Calculated properties

formula	symmetry	system	theory	remark	loss of lattice thermal conductivity (LTC) at room temperature [%]	additional thermal resistivity at room temperature [m K/kW]
3C-SiC	F$\bar{4}$3m	B in an interstitial position ($\mathrm{B_{i}}$), q = +3, n$_{def}$ = 1 × 10²⁰ cm⁻³, no scattering by free carriers	r2SCAN + T-matrix and Boltzmann transport	this method missed its lab check on dopants that give free carriers; the defect's scattering is probably a little low; may not be converged in the phonon mesh	32	0.94